DFT results

amorphous InGaZnO4 (cooled at 270 K/ps), In atom (with a share of the trapped electrons; neighbours O at 2.15, 2.20, 2.20, 2.21 and 2.56 Å; nearest metal In at 2.80 Å; 4.25 Å from the defect) at interstitial H (charge -1; as a hydroxyl; nearest metals Ga at 2.3 Å, Ga at 2.8 Å, In at 3.3 Å, In at 3.3 Å and In at 3.6 Å); r2SCAN (remark: not checked against measurements; a learned potential made the glass; metals trap two of the electrons, and in HSE06 such forms are almost never as stable as charge +1; without the cell's charged background, about 0.2 eV higher per unit of positive charge; with the core hole its sign may differ); In 1s binding energy shift without final-state effects, relative to the In average in the defect-free film: 0.17 eV; In 1s binding energy shift without final-state effects, relative to the same atom in the absence of the defect: 0.12 eV
OH-terminated amorphous HfO2 (6.7 OH nm⁻²), MoO2Cl2 adsorbed on a full inhibitor layer of acetic acid (bound by AcOH + OH* → C2H3O2* + H2O; 6.7 per nm²), lateral cell area: 1.19 nm²; optB88-vdW//r2SCAN+rVV10 (remark: not checked against measurements; one patch of a glass that a learned potential made); E_ads of the molecule (negative = bound): -1.08 eV